rev-vdW-DF2 on r²SCAN+rVV10 geometries predicts that one Sb adatom on unsupported graphene with a hexagonal hexavacancy, one whole carbon ring taken out (remark: the same calculation in r2SCAN+rVV10 missed its lab check) has an adsorption energy at the most stable site, relative to the isolated atom (positive = bound) of 6.22 eV and an energy of the lowest-energy site referenced to the adatom on the pristine sheet of -6.04 eV.